BeHgCdS3 in Imm2 / SevenNet-0 (machine-learned potential) / lowest optical phonon at the zone centre (negative if imaginary) 32.41 cm⁻¹
Ga₂SSe₂ in No. 8 / HSE / computed band gap 1.59 eV
MgYNO in No. 123 / HSE12s / computed band gap 2.34 eV
CaCu₂Au₃ in No. 191 / GGA-PBEsol / formation energy -0.32 eV/atom
D022 TaNi₃, (100)-plane biaxial strain: -1.2% / HSE / computed band gap 0.00 eV
Au₂In₂Te₃Se in No. 1 / HSE / computed band gap 1.34 eV
CoFeSb in No. 129 / LDA / magnetic moment 1.19 μB/atom
CdMn₄Se₄Te in No. 8 / HISS (remark: not the ground state) / computed band gap 1.78 eV
InGaBAlP₄ in No. 6 / HSE / lattice constant a 6.559 Å / lattice constant b 3.758 Å / lattice constant c 6.644 Å / density 3.737 g/cm³ / mean distance to the nearest neighbour 2.202 Å / β of the conventional cell 110.1 °
Ba₂Te₂SeS in No. 1, (001)-plane biaxial strain: -1.2% / MS0 / volume 36.8 Å³/atom
LiScSn₂O₆ in No. 146 / HSE / computed smallest direct gap 4.531 eV
GaAl₂Sb₃ in No. 119 / HSE / volume 29.2 Å³/atom